DFT results

When an O atom (bonded to 3 In and 1 Ga; to 2 In and 1 Ga without the defect; 3.99 Å from the defect) at interstitial H (charge -1; as H on metal; nearest metals In at 1.8 Å, In at 1.9 Å, Ga at 2.8 Å, Ga at 3.2 Å and In at 3.5 Å) in indium gallium oxide (amorphous, 3 In per 1 Ga) is calculated with r2SCAN (remark: such values missed their lab check; a learned potential made the glass; usually not the lowest form at this charge; the sign means little, as η is near 1), the quadrupole coupling C_Q of ¹⁷O is -2.55 MHz and the field-gradient asymmetry η is 1.

We ran LAK on r2SCAN geometries on an O atom (neighbours Zn at 1.94 Å (which has 5 O), Zn at 2.00 Å (4 O), In at 2.06 Å (5 O), Zn at 2.20 Å (6 O); 3.27 Å from the defect) at an O vacancy holding one H (charge -1; as H on metal; the missing O was bonded to 3 In and 1 Ga; nearest metals In at 2.1 Å, In at 2.3 Å, Ga at 2.4 Å, In at 2.6 Å and Ga at 3.7 Å) in amorphous-phase InGaZnO$_{4}$ (remark: such values missed their lab check; a learned potential made the glass; metals trap two of the electrons, and in HSE06 such forms are almost never as stable as charge +1) and found that its quadrupole coupling C_Q of ¹⁷O is -3.32 MHz and its field-gradient asymmetry η is 0.63.

When an O atom (bonded to 1 In and 2 Ga; 2.95 Å from the defect) at interstitial H (charge +1; as a hydroxyl; nearest metals Zn at 2.4 Å, Zn at 2.5 Å, In at 2.6 Å, Zn at 2.7 Å and Zn at 3.0 Å) in amorphous 1:3:2 indium-gallium-zinc oxide is calculated with r2SCAN (remark: such values missed their lab check; a learned potential made the glass), the quadrupole coupling C_Q of ¹⁷O is 5.26 MHz and the field-gradient asymmetry η is 0.86.

We ran r2SCAN on an O atom (bonded to 2 Ga and 2 Zn; 2.56 Å from the defect) at an O vacancy holding one H (charge +1; as H on metal; the missing O was bonded to 3 Ga; nearest metals Ga at 1.8 Å, Ga at 2.0 Å, Ga at 2.2 Å, Ga at 3.1 Å and Zn at 3.1 Å) in amorphous 1:4:1 indium-gallium-zinc oxide (remark: such values missed their lab check; a learned potential made the glass) and found that its quadrupole coupling C_Q of ¹⁷O is -2.36 MHz and its field-gradient asymmetry η is 0.31.